DFT results

crystal	symmetry	case	theory	remark	γ_surf [J/m²]
MgCrO4 (magnesium chromate(VI))	I41/amd	(110) facet, film thickness 9.4 Å	LAK	doubtful: it includes the strain energy of another functional's geometry	0.74
CdZnO2	Pmn21	(100) surface, 8.5 Å film	SevenNet-l3i5 (machine-learned potential)	-	0.68
(010)-oriented ordered Mg0.25Cd0.5Zn0.25Te surface	Cm	film thickness 11.5 Å	MACE-MPA-0 (machine-learned potential)	-	0.19
(010)-oriented PtPd2Hg surface	C2/m	film thickness 8.7 Å	vdW-DF-C09	doubtful: it includes the strain energy of another functional's geometry	2.03
(010)-oriented Mg3NiC4 surface	Immm	film thickness 6.5 Å	PBEsol	-	1.37
(110)-oriented NiCu2 surface	Fm-3m	film thickness 11.4 Å	SevenNet-l3i5 (machine-learned potential)	-	1.22
(110)-oriented CoNiAl2 surface	P4/mmm	film thickness 7.9 Å	MEAM (force field)	-	1.50
(001)-oriented rocksalt lanthanum monoselenide surface	-	film thickness 9.2 Å	MACE-MPA-0 (machine-learned potential)	-	0.45
(0001)-oriented quartz-type germanium(IV) oxide surface	-	film thickness 7.7 Å	PBEsol	doubtful: it includes the strain energy of another functional's geometry	0.71
(11-20)-oriented delafossite PdCoO2 surface	-	film thickness 7.0 Å	r2SCAN	doubtful: it includes the strain energy of another functional's geometry	1.85
MgSiN2 (magnesium silicon nitride)	R3m	(11-20) facet, film thickness 6.2 Å	PET-OMat-S (machine-learned potential)	-	1.04
(11-20)-oriented wurtzite zinc monosulfide surface	P63mc	film thickness 5.8 Å	PBE+D3	doubtful: it includes the strain energy of another functional's geometry	0.74